First-principles data

rhombohedral PbY7Bi8Te24 (R3m) | r2SCAN+rVV10 | volume: 35.0 Å³ per atom
monoclinic AgVO4 (C2/c) | r2SCAN+U | volume: 14.3 Å³ per atom
trigonal GaSiCN (P3m1) | r2SCAN meta-GGA | density: 4.77 g/cm³ | cohesive energy: 5.47 eV/atom
trigonal Ni26Rh2Pd6Pt43Zn (P3) | r2SCAN meta-GGA | formation energy: -0.13 eV per atom
dolomite-type MgSn(BO3)2 | r2SCAN meta-GGA | electron effective mass: 0.71 electron masses
Mg3MoO6 (R-3) | r2SCAN meta-GGA | shear modulus: 72 GPa | Young's modulus: 185 GPa
tetragonal FeGa5 (I4/mcm), (211) surface plane | r2SCAN meta-GGA | work function: 4.28 eV
orthorhombic AgAl2PSeS (Cmc21) | HSE06 hybrid DFT | calculated least direct gap: 2.36 eV | calculated band gap with spin-orbit coupling: 2.30 eV | density: 3.80 g/cm³ | energy above competing phases: 33 meV/atom
trigonal TiGe2O6 (P321) | HSE06 hybrid DFT | volume: 9.5 Å³ per atom
Bi2AuTe4 (R-3m), (0001) surface | r2SCAN+rVV10 | surface energy: 0.19 J/m²
monoclinic BiO(NO3) (P21/c) | HSE06 hybrid DFT | calculated least direct gap: 4.30 eV | calculated band gap with spin-orbit coupling: 3.84 eV
monoclinic BaY2F8 (C2/m) | G0W0@r2SCAN | calculated band gap by G0W0: 11.57 eV
hexagonal Y6AgBi2 (P-62m) | r2SCAN meta-GGA | bulk modulus: 58 GPa
orthorhombic Na2AgSb (Cmcm), (100) surface plane | r2SCAN+rVV10 | ionization energy: 2.90 eV
Mg3Be4CdH16 (P-4) | r2SCAN meta-GGA | volume: 10.8 Å³ per atom
BaCoGeO (P4/nmm), compare: mixture | PBEsol against the same mixture relaxed again | energy in PBEsol above the mixture of its competing phases: 63 meV per atom